Calculated properties

gaseous MoF(NH2), name: amidofluoromolybdenum
functional: ωB97M-V//ωB97X-D3(BJ)
remark: not checked against measurements
vertical ionization energy: 7.96 eV
adiabatic ionization energy (AIE): 7.69 eV
vertical electron affinity: 0.72 eV

(2×2)-O_fcc/Ir(111) at θ_O = 0.25, C atom (bonded to 3 C and Pt) of intact adsorbed Pt(MeCp)Me3, adsorption density 0.98 nm⁻²
functional: r2SCAN+rVV10
shortest C–C bond length: 1.40 Å
maximum C–C bond length: 1.48 Å
bonded C–Pt distance: 2.37 Å
Δz above the uppermost heavy atom of the adsorbate-free surface: 2.4 Å

amorphous In-Ga-Zn-O (In:Ga:Zn = 1:1:4), O atom (neighbours In at 2.05 Å (which has 4 O), In at 2.25 Å (6 O), In at 2.27 Å (6 O), Zn at 2.28 Å (4 O); 1.96 Å from the defect) at an O vacancy (charge +2; the missing O was bonded to 1 In and 3 Zn; nearest metals Zn at 1.9 Å, Zn at 2.1 Å, In at 2.2 Å, Zn at 2.5 Å and Zn at 3.6 Å)
functional: r2SCAN
remark: not checked against measurements; a learned potential made the glass; without the cell's charged background, about 0.2 eV higher per unit of positive charge; with the core hole its sign may differ
O 1s XPS binding energy shift (initial-state approximation) referenced to the mean of all O sites in the defect-free film: 0.73 eV
change in the atom's initial-state O 1s binding energy on introducing the defect: 0.70 eV

amorphous In-Ga-Zn oxide (In:Ga:Zn = 2:1:2), Ga atom (bonded to 4 O; 3.49 Å from the defect) at an O vacancy (charge 0; the missing O was bonded to 3 In and 1 Ga; nearest metals Ga at 1.8 Å, In at 2.0 Å, In at 2.4 Å, In at 2.5 Å and Ga at 3.5 Å)
functional: LAK on r2SCAN geometries
remark: such values missed their lab check; a learned potential made the glass
C_Q(⁷¹Ga): -22.0 MHz

gaseous CoF, name: cobalt monofluoride
functional: B2GP-PLYP-D3(BJ)//ωB97X-D3(BJ)
remark: a ground state's spin is unsure
ΔE_elec (quintet − triplet): -0.10 eV

CaAg2 (Imma), crystal structure from r²SCAN, cell edges a, b, c in order of increasing length
functional: r2SCAN + spin-orbit coupling
ballistic conductance per unit area across the (001) plane: 0.472 ×10¹⁵ S/m²
ballistic conductance per unit area across the (100) plane: 0.543 ×10¹⁵ S/m²
ballistic conductance per unit area across the (010) plane: 0.410 ×10¹⁵ S/m²
ballistic conductance per unit area across the (110) plane: 0.538 ×10¹⁵ S/m²
ballistic conductance per unit area across the (101) plane: 0.537 ×10¹⁵ S/m²
ballistic conductance per unit area across the (011) plane: 0.440 ×10¹⁵ S/m²

bare CoO(100), top Co atom (originally bonded to 5 O) carrying 1 hfac (the surface has 1 H on its O atoms), 1.42 nm² cell
functional: r2SCAN+rVV10
Bader charge of the Co atom: 1.35 e
sum of the Bader charges of the ligands: -0.89 e
displacement of the Co atom away from the surface: 0.07 Å
shortest Co–surface bond length: 2.08 Å
number of bonds still linking the Co atom to the surface: 4

ZrO2 in the tetragonal P42/nmc phase with 6.25% cerium substitution on the cation sublattice, epitaxially strained to the (001) plane of the polar phase at +1% biaxial strain, in its own lowest-energy orientation, single Zr30Ce2O64 SQS
functional: LDA
remark: the same calculation in r2SCAN+rVV10 missed its lab check
orientationally averaged static dielectric constant, clamped cell: 52.9
ε⊥ at constant strain (4-fold axis in-plane): 64.5
minimum principal value of the static relative permittivity tensor at fixed strain: 20.4
intermediate principal static dielectric constant at constant strain: 64.5
largest principal static relative permittivity ε^S: 73.8

SiClF3 on Si-terminated C54-TiSi2(111)
functional: RPBE//rev-vdW-DF2
remark: the same calculation in rev-vdW-DF2 missed its lab check
Ead (negative = bound): 0.13 eV
formation energy ΔEf with respect to gaseous HF, SiH4, HCl and H2: -4.04 eV

gaseous TeF, name: tellurium monofluoride
functional: ωB97M-V//ωB97X-D3(BJ)
proportion of Te 5p character in the vertically ionised molecular orbital: 93 %
proportion of F 2p character in the vertically ionised molecular orbital: 6 %
hole-orbital RMS radius (vertical ionisation): 1.6 Å

uncovered (0001) face of ruthenium, Si atom (in C8H20N2Si; bonded to 2 N, and to 2 Ru of the surface) of reacted SiH2(NEt2)2 (split into C8H20N2Si (on Ru) and 2 × H (on Ru)), adsorption density 0.63 nm⁻²
functional: PBEsol ΔSCF on r2SCAN+rVV10 geometries
remark: its lab check passed, but had no case like this; other products may be lower
Si 2p3/2 XPS peak position on a Fermi-referenced binding-energy scale calibrated with one measured line: 100.28 eV

amorphous In-Ga-Zn oxide (In:Ga:Zn = 2:1:1), O atom (bonded to 2 In and 2 Zn; 3.09 Å from the defect) at an O vacancy holding one H (charge -1; as H on metal; the missing O was bonded to 2 In and 1 Ga; nearest metals In at 1.9 Å, Ga at 2.1 Å, In at 2.3 Å, Zn at 2.7 Å and Zn at 3.2 Å)
functional: r2SCAN
remark: not checked against measurements; a learned potential made the glass; it may ionize in a larger cell; metals trap two of the electrons, and in HSE06 such forms are almost never as stable as charge +1; without the cell's charged background, about 0.2 eV higher per unit of positive charge; with the core hole its sign may differ
O 1s XPS binding energy shift (initial-state approximation) referenced to the mean of all O sites in the defect-free film: 0.25 eV
change in the atom's initial-state O 1s binding energy on introducing the defect: 0.20 eV

SnCl4 adsorbed on α-quartz SiO2(0001) with 9.7 geminal silanols per nm², coverage 0.70 per nm², intact
functional: HSE06-D3//r2SCAN+rVV10
remark: the same calculation in r2SCAN+rVV10 missed its lab check
energy of adsorption, negative when adsorption is favorable: -0.61 eV

the gas-phase dissociation AlF3(C2H4) → AlF2(C2H4) + F
functional: PBE0-D3(BJ)//ωB97X-D3(BJ)
remark: not checked against measurements
bond cleavage energy at 0 K: 5.92 eV

amorphous In-Ga mixed oxide with a molar In-to-Ga ratio of 1:2, Ga atom (bonded to 5 O; to 6 O without the defect; 3.82 Å from the defect) at an O vacancy (charge +2; the missing O was bonded to 1 In and 2 Ga; nearest metals In at 1.9 Å, Ga at 2.0 Å, Ga at 2.1 Å, In at 3.3 Å and In at 3.4 Å)
functional: r2SCAN
remark: not checked against measurements; a learned potential made the glass; includes a lasting rearrangement of the glass; without the cell's charged background, about 0.2 eV higher per unit of positive charge; with the core hole its sign may differ
Ga 1s XPS binding energy shift (initial-state approximation) referenced to the mean of all Ga sites in the defect-free film: 0.58 eV
change in the atom's initial-state Ga 1s binding energy on introducing the defect: 0.52 eV

Ca5Au3 (I4/mcm), cell and coordinates from the r²SCAN meta-GGA
functional: r2SCAN + Boltzmann transport with a constant mean free path
remark: this method missed its lab check; a component's sign depends on the scattering that is assumed
ordinary RH at 295 K (H ∥ a, low-field limit, negative if electron-like): -9.79 ×10⁻¹⁰ m³/C
initial slope dρ_H/dB of the ordinary Hall resistivity at 295 K for B ∥ c (negative if electron-like): 1.38 ×10⁻¹⁰ m³/C
direction-averaged ordinary low-field Hall coefficient RH at 295 K (negative for electrons): -6.07 ×10⁻¹⁰ m³/C

the gas-phase reaction Zn(CF3)Cl → ZnCl + CF3
functional: a collision-limit estimate on CCSD(T)//PBE0-D3(BJ)
remark: not checked against measurements
upper bound on log10(k∞/s⁻¹) at 200 °C: -15.6
upper bound on log10(k∞/s⁻¹) at 300 °C: -9.7
upper bound on log10(k∞/s⁻¹) at 400 °C: -5.6

the aqueous cleavage of the Hf-O bond of Hf(OH)3-OHf(OH)3 (a cluster model of HfO2) by water, 3 further explicit waters, in pure water, hydrolysis
functional: ωB97M-V/SMD//B3LYP-D4
remark: this method missed its lab check; includes the metal's uptake of water; the metal may hold too few waters; forms with a further bridge, which can be much lower, were left out
electronic energy of the pre-reaction complex with respect to the separated reactants: -167.8 kJ mol⁻¹
ΔE_elec(TS, Hf–O cleavage) vs. separated reactants: -108.0 kJ mol⁻¹
ΔEel(separated reactants → product complex): -121.0 kJ mol⁻¹

monoclinic hafnium dioxide, V_Hf, charge -3, spin 1/2, about C1 symmetry, nucleus: O with 2 Hf at 1.91 to 1.95 Å, 2.85 Å from the atom with the most spin
functional: DD-PBE0 on HSE06 geometries
remark: this charge is never the stable one
isotropic hyperfine interaction with the oxygen-17 nucleus: -3.91 MHz
¹⁷O anisotropic HFCC A_aniso (A∥ = A_iso + 2A_aniso): -2.72 MHz
¹⁷O nuclear quadrupole coupling e²Qq/h: 1.37 MHz
net unpaired spin inside the atomic Voronoi polyhedron: 0.013 electrons

ZnInGaO4 (IGZO) (R3m), W_Zn, modeled as ordered, charge state q = +4
functional: PBEsol
remark: its small supercell probably lowers the symmetry
on-site force constant of W along the softest direction: 44.1 eV/Å²
W self-force constant in the principal direction of intermediate stiffness: 61.1 eV/Å²
on-site spring constant k_max of tungsten in the direction of greatest stiffness: 61.2 eV/Å²

La-doped wurtzite Al0.75Sc0.25N with La on 4.17% of cation sites, no applied stress, one quasirandom Al34Sc12La2N48 supercell, single-domain homogeneous reversal by way of the h-BN-type structure
functional: LDA
remark: the same calculation in r2SCAN+rVV10 missed its lab check; real films switch at far lower fields
intrinsic coercive field from the maximum slope of the switching path, forward: 16.4 MV/cm
homogeneous-switching coercive field from the path's steepest slope, backward: 15.7 MV/cm

4H-carborundum, K_C, Wyckoff 2b site, 4-fold coordinated by Si, mean neighbour distance 1.88 Å
functional: DD-RSH-CAM
r_min(K–Si), charge state q = +5: 2.56 Å
off-center distance of the K dopant, charge state +5: 0.05 Å
r_min(K–Si), charge state q = +4: 2.58 Å
off-center distance of the K dopant, charge state +4: 0.03 Å
r_min(K–Si), charge state q = +3: 2.60 Å
off-center distance of the K dopant, charge state +3: 0.09 Å

zincblende Ge0.5Si0.5, Pd_Ge, ordered cell, neutral defect density 1e20 cm⁻³
functional: PBEsol (partly with r2SCAN force constants) + T-matrix and Boltzmann transport
remark: the same calculation in r2SCAN missed its lab check; rough, as its electronic state depends on the k-points; the real, disordered material conducts heat much less well; the force constants are rough
200 K lattice thermal conductivity: 30.3 W/m·K
400 K lattice thermal conductivity: 20.4 W/m·K
600 K lattice thermal conductivity: 16.1 W/m·K

atomic N adsorbed on the clean TiN(100) surface, 0.86/nm² coverage
functional: rev-vdW-DF2
remark: a bond of the surface opens
minimum N-Ti distance between adsorbate N and surface Ti: 2.15 Å

ordered Ga0.125Al0.875N (Cm), Na_Ga, chemically ordered alloy
functional: r2SCAN
r_min(Na–N), charge state q = -1: 2.15 Å
off-center distance of the Na dopant, charge state -1: 0.05 Å
r_min(Na–N), charge state q = -2: 2.16 Å
off-center distance of the Na dopant, charge state -2: 0.02 Å

amorphous In-Ga-Zn-O (In:Ga:Zn = 1:3:2), Ga atom (neighbours O at 1.86, 1.86, 1.89 and 1.98 Å; nearest metal Ga at 2.98 Å; 2.1 Å from the defect) at an O vacancy (charge +1; the missing O was bonded to 1 In and 2 Ga; nearest metals In at 2.1 Å, Ga at 2.1 Å, Ga at 2.8 Å, Ga at 3.2 Å and Ga at 3.3 Å)
functional: LAK on r2SCAN geometries
remark: a learned potential made the glass; it may ionize in a larger cell; this form is never the stable one in HSE06
site-projected s spin magnetisation (PAW sphere): 0.009 electrons
spin-up minus spin-down p occupancy of the atom's PAW sphere: 0.006 electrons
l = 2 spin population in the atom's PAW augmentation sphere: 0.008 electrons

formation of CH2* and C* from CH2C* on the Si-terminated (011) facet of RhSi in the MnP structure (axis convention b < a < c)
functional: r2SCAN+rVV10//rev-vdW-DF2
remark: not checked against measurements
reaction energy for separately adsorbed reactants and products: 1.04 eV

gas-phase dissociative electron attachment e⁻ + ZnEt2(NH3) → ZnEt(NH3)⁻ (as loosely held pieces) + C2H5
functional: ωB97M-V//ωB97X-D3(BJ)
remark: not checked against measurements
thermodynamic threshold (T = 0 K): 2.15 eV

adsorbate-free Si(001)-(2×1) strained biaxially by −3.0% in the surface plane, reaction Si2H6(g) → Si2H5* + H* (dissociative adsorption) at the two atoms of one dimer (bare Si and bare Si), 2.22 nm² surface cell
functional: transition-state theory on RPBE//r2SCAN+rVV10
remark: r2SCAN+rVV10 missed its lab check on barriers
log10 r (r in s⁻¹ per free site), from the gas phase at 1 Torr and 400 °C: -2.2
log10 r (r in s⁻¹ per free site), from the gas phase at 1 Torr and 600 °C: -1.5
log10 r (r in s⁻¹ per free site), from the gas phase at 1 Torr and 800 °C: -0.9
log10 r (r in s⁻¹ per free site), from the gas phase at 1 Torr and 1000 °C: -0.5

the gas-phase ion-pair formation e⁻ + TaCl5(PH3) → TaCl4(PH3)⁺ + Cl⁻ + e⁻
functional: B2GP-PLYP-D3(BJ)//ωB97X-D3(BJ)
remark: not checked against measurements
thermodynamic threshold (T = 0 K): 6.94 eV

the reaction SiClCH3* → CH3* + SiCl* on Si-terminated NiSi2(111)
functional: harmonic transition-state theory on r2SCAN+rVV10//rev-vdW-DF2
remark: the same calculation in rev-vdW-DF2 missed its lab check on barriers
log10(k1/s⁻¹), forward step, T = 200 °C: -1.2
log10(k1/s⁻¹), forward step, T = 300 °C: 1.1
log10(k1/s⁻¹), forward step, T = 400 °C: 2.8
log10 of the reverse rate coefficient in s⁻¹ per surface site at 300 °C, for unit coverages of the reacting species: -0.9

the gas-phase ion-pair formation e⁻ + EtNH2 → NHEt⁺ (rearranged) + H⁻ + e⁻, parent molecule: ethylamine
functional: r2SCAN-D4//ωB97X-D3(BJ)
remark: not checked against measurements
thermodynamic threshold (T = 0 K): 8.75 eV